r²SCAN predicts that the lanthanum nickel silicide LaNiSi [I41md, No. 109] has a phonon-limited resistivity at 300 K along the best direction in r2SCAN of 101.52 μΩ cm, a ratio of the highest to the lowest resistivity by direction in r2SCAN of 1.62, a phonon-limited resistivity at 77 K by Ziman's formula in r2SCAN of 18.94 μΩ cm, a rise of the phonon-limited resistivity with temperature at 300 K in r2SCAN of 0.36 % per K, a Drude lifetime of the electrons at 300 K in r2SCAN of 5.7 fs and a plasma energy in r2SCAN of 2.70 eV.
r²SCAN predicts that LiCu2Al intermetallic [Fm-3m, No. 225] has a phonon-limited resistivity at 300 K along the best direction in r2SCAN of 4.27 μΩ cm, a ratio of the highest to the lowest resistivity by direction in r2SCAN of 1, a phonon-limited resistivity at 77 K by Ziman's formula in r2SCAN of 0.64 μΩ cm, a rise of the phonon-limited resistivity with temperature at 300 K in r2SCAN of 0.378 % per K, a Drude lifetime of the electrons at 300 K in r2SCAN of 15.0 fs and a plasma energy in r2SCAN of 8.74 eV.
r²SCAN predicts that TiFe intermetallic [Pm-3m, No. 221] has a phonon-limited resistivity at 300 K along the best direction in r2SCAN of 6.61 μΩ cm, a ratio of the highest to the lowest resistivity by direction in r2SCAN of 1, a phonon-limited resistivity at 77 K by Ziman's formula in r2SCAN of 0.54 μΩ cm, a rise of the phonon-limited resistivity with temperature at 300 K in r2SCAN of 0.41 % per K, a Drude lifetime of the electrons at 300 K in r2SCAN of 53.7 fs and a plasma energy in r2SCAN of 3.71 eV.
r²SCAN gives the yttrium aluminum carbide YAlC [Cmcm, No. 63] a phonon-limited resistivity at 300 K along the best direction in r2SCAN of 14.40 μΩ cm.
r²SCAN predicts that Ti2SiC [P63/mmc] has a phonon-limited resistivity at 300 K along the best direction in r2SCAN of 16.99 μΩ cm, a ratio of the highest to the lowest resistivity by direction in r2SCAN of 1.12, a phonon-limited resistivity at 77 K by Ziman's formula in r2SCAN of 1.91 μΩ cm, a rise of the phonon-limited resistivity with temperature at 300 K in r2SCAN of 0.413 % per K, a Drude lifetime of the electrons at 300 K in r2SCAN of 12.3 fs and a plasma energy in r2SCAN of 4.74 eV.
r²SCAN predicts that HfTiC2 [R-3m] has a phonon-limited resistivity at 300 K along the best direction in r2SCAN of 13.00 μΩ cm, a ratio of the highest to the lowest resistivity by direction in r2SCAN of 1.1, a phonon-limited resistivity at 77 K by Ziman's formula in r2SCAN of 0.78 μΩ cm, a rise of the phonon-limited resistivity with temperature at 300 K in r2SCAN of 0.52 % per K, a Drude lifetime of the electrons at 300 K of 25.0 fs and a plasma energy in r2SCAN of 3.76 eV.
r²SCAN gives the actinium gallium bromide Ac3GaBr3 [Pm-3m, No. 221] a phonon-limited resistivity at 300 K along the best direction in r2SCAN of 42.63 μΩ cm.
r²SCAN gives Sc3SiS2 [Immm, No. 71] a phonon-limited resistivity at 300 K along the best direction in r2SCAN of 15.57 μΩ cm, a ratio of the highest to the lowest resistivity by direction in r2SCAN of 1.21, a phonon-limited resistivity at 77 K by Ziman's formula in r2SCAN of 1.57 μΩ cm, a rise of the phonon-limited resistivity with temperature at 300 K in r2SCAN of 0.401 % per K, a Drude lifetime of the electrons at 300 K in r2SCAN of 16.0 fs and a plasma energy in r2SCAN of 4.18 eV.
r²SCAN gives ThRhAl intermetallic [P-62m, No. 189] a phonon-limited resistivity at 300 K along the best direction in r2SCAN of 29.72 μΩ cm.
r²SCAN gives the zirconium technetium arsenide Zr6TcAs2 [P-62m, No. 189] a phonon-limited resistivity at 300 K along the best direction in r2SCAN of 72.85 μΩ cm, a ratio of the highest to the lowest resistivity by direction in r2SCAN of 4.53, a phonon-limited resistivity at 77 K by Ziman's formula in r2SCAN of 28.01 μΩ cm, a rise of the phonon-limited resistivity with temperature at 300 K in r2SCAN of 0.352 % per K, a Drude lifetime of the electrons at 300 K in r2SCAN of 4.5 fs and a plasma energy in r2SCAN of 2.68 eV.
r²SCAN predicts that Nb3Os intermetallic [Fm-3m, No. 225] has a phonon-limited resistivity at 300 K along the best direction in r2SCAN of 7.23 μΩ cm, a ratio of the highest to the lowest resistivity by direction in r2SCAN of 1, a phonon-limited resistivity at 77 K by Ziman's formula of 0.86 μΩ cm, a rise of the phonon-limited resistivity with temperature at 300 K in r2SCAN of 0.38 % per K, a Drude lifetime of the electrons at 300 K in r2SCAN of 16.8 fs and a plasma energy in r2SCAN of 6.36 eV.
r²SCAN predicts that Ac2Pd5Ag intermetallic [I4/mmm, No. 139] has a phonon-limited resistivity at 300 K along the best direction in r2SCAN of 5.24 μΩ cm, a ratio of the highest to the lowest resistivity by direction in r2SCAN of 1.07, a phonon-limited resistivity at 77 K by Ziman's formula in r2SCAN of 1.13 μΩ cm, a rise of the phonon-limited resistivity with temperature at 300 K in r2SCAN of 0.343 % per K, a Drude lifetime of the electrons at 300 K of 49.4 fs and a plasma energy in r2SCAN of 4.30 eV.
r²SCAN predicts that MgBeSi [P63/mmc] has a phonon-limited resistivity at 300 K along the best direction in r2SCAN of 17.72 μΩ cm, a ratio of the highest to the lowest resistivity by direction in r2SCAN of 1.91, a phonon-limited resistivity at 77 K by Ziman's formula in r2SCAN of 2.69 μΩ cm, a rise of the phonon-limited resistivity with temperature at 300 K in r2SCAN of 0.418 % per K, a Drude lifetime of the electrons at 300 K in r2SCAN of 17.5 fs and a plasma energy in r2SCAN of 3.28 eV.
r²SCAN predicts that BaCa3Hg4 intermetallic [P4/mmm, No. 123] has a phonon-limited resistivity at 300 K along the best direction in r2SCAN of 18.77 μΩ cm, a ratio of the highest to the lowest resistivity by direction in r2SCAN of 1.74, a phonon-limited resistivity at 77 K by Ziman's formula in r2SCAN of 4.98 μΩ cm, a rise of the phonon-limited resistivity with temperature at 300 K in r2SCAN of 0.34 % per K, a Drude lifetime of the electrons at 300 K in r2SCAN of 8.9 fs and a plasma energy in r2SCAN of 5.01 eV.
r²SCAN gives PaAs2 [P4/nmm] a phonon-limited resistivity at 300 K along the best direction in r2SCAN of 22.97 μΩ cm.
r²SCAN predicts that the nickel beryllium germanide NiBe4Ge [F-43m, No. 216] has a phonon-limited resistivity at 300 K along the best direction in r2SCAN of 34.48 μΩ cm, a ratio of the highest to the lowest resistivity by direction in r2SCAN of 1, a phonon-limited resistivity at 77 K by Ziman's formula in r2SCAN of 4.02 μΩ cm, a rise of the phonon-limited resistivity with temperature at 300 K of 0.41 % per K, a Drude lifetime of the electrons at 300 K in r2SCAN of 5.5 fs and a plasma energy in r2SCAN of 5.09 eV.